Computed values

Within rev-vdW-DF2, Cu replacing one Si atom in the outermost atomic layer of the Si-terminated (112) surface of tetragonal MoSi₂ (remark: this method missed its lab check on pure metals; metastable, as the impurity lies lower away from the site) is found to have a ΔE_sub (Cu from Cu(s), Si to Si(s)) of 0.73 eV and a solute segregation energy (zero at the corresponding site 4.4 Å deep, negative where this site is more stable) of -0.96 eV.